Calculated properties

Crystal & Symmetry & Case & Method & Remark & Computed maximum bandgap in the neighbourhood of the Fermi energy [eV] \\
\hline
ordered In$_{0.625}$Ga$_{0.375}$P & #8 & Zn-on-In substitution (site 3 of 5), substituted fraction x = 1/15 & DFT-r2SCAN & doubtful & 0.775 \\